Computed values

Compound & Symmetry & Functional & Result \\
\hline
Mn$_{3}$Ir$_{4}$Al & Pmmm, no. 47 & r²SCAN & Mn 3d electron count per atom (filled states) 5.5; occupied Mn 3d band centre relative to E$_{F}$ -2.95 eV; Ir 5d electron count per atom (filled states) 8.1; occupied Ir 5d band centre relative to E$_{F}$ -3.27 eV; Al 3p electron count per atom (filled states) 2.3; occupied Al 3p band centre relative to E$_{F}$ -4.68 eV \\
Cs$_{4}$H$_{2}$S & I-42d, no. 122 & r2SCAN+rVV10 & effective hole mass parallel to the ab plane 3.7 m_e; hole effective mass along c 1.7 m_e \\
ScRuSi$_{2}$ & Pnma, no. 62 & r²SCAN & mean atomic volume 15.4 Å³ per atom \\
Y$_{2}$Ti$_{4}$Si$_{3}$N$_{3}$ & C2/c, no. 15 & r²SCAN & density of states at the Fermi level 0.45 per eV per atom \\
YSbI$_{6}$ & C2, no. 5 & r2SCAN+SOC & valence-band spin splitting 120 meV; spin splitting of the conduction band 49 meV; conduction-band spin-splitting constant α 0.29 eV Å \\
YCo & Pnma, no. 62 & r²SCAN & mean Y Bader volume 17.8 Å³; mean Co Bader volume 24.2 Å³ \\
Ca$_{8}$Mg$_{2}$Cu & C2/m, no. 12 & r²SCAN & product of resistivity and electron mean free path along the least favourable axis 20.3 ×10⁻¹⁶ Ω m² \\
ZrAu$_{4}$ & Pnma, no. 62 & r²SCAN & calculated electronic band gap E$_{g}$ with SOC included 0.00 eV \\
LiInZrSe$_{3}$ & Cmcm, no. 63 & r²SCAN & Bader partial charge averaged over Li sites 0.87 e; Bader partial charge averaged over In sites 0.67 e; Bader partial charge averaged over Zr sites 2.04 e; Bader partial charge averaged over Se sites -1.20 e \\
Fe4Ni3 & I4/mmm & r²SCAN & real part of the relative permittivity at 633 nm -4.8; ε$_{2}$ at 633 nm 21 \\
Th$_{6}$AsSe$_{2}$S$_{3}$ & C2/m, no. 12 & r²SCAN & unscreened intraband plasma energy 4.44 eV; lowest bare plasma energy over all polarisations 3.97 eV; lowest plasmon excitation energy 13.35 eV; plasmonic figure of merit −ε′/ε″ at 633 nm 1.5; solar absorptance of an opaque sample 34 %; visible transmittance T$_{vis}$ at a film thickness of 10 nm 61 % \\
TaMnRh2 & I4/mmm & r²SCAN & max. atomic-sphere spin moment m$_{s}$ 3.97 Bohr magnetons \\
Mg$_{6}$IrZn$_{12}$ & R-3, no. 148 & r²SCAN & calculated band-gap energy 0.00 eV \\
Y$_{7}$P$_{3}$ & P6$_{3}$mc, no. 186 & r2SCAN+rVV10 & product of resistivity and electron mean free path along the least favourable axis 66.6 ×10⁻¹⁶ Ω m²; transport spin polarization P$_{t}$ -12 % \\
Sc5P3 & P63/mcm & r²SCAN & real part of the relative permittivity at 633 nm 0.39; ε$_{2}$ at 633 nm 11 \\
HfPS & Immm & r²SCAN & product of resistivity and electron mean free path along the least favourable axis 267 ×10⁻¹⁶ Ω m² \\